Calculated properties

Crystal	Symmetry	Case	Functional	Result
hafnium oxide HfO2	No. 137	hafnium-site niobium	r2SCAN	Bader charge of the Nb atom in charge state +1 2.87 e; Bader charge of the Nb atom in charge state 0 2.50 e; Bader charge of the Nb atom in charge state -1 2.06 e
Aurivillius-phase SrBi2Ta2O9	No. 36	bismuth-site niobium	r2SCAN	Bader charge of the Nb atom in charge state +2 2.81 e
ZnInGaO4	R3m	Nb on Ga's site	r2SCAN	Bader charge of the Nb atom in charge state +2 2.81 e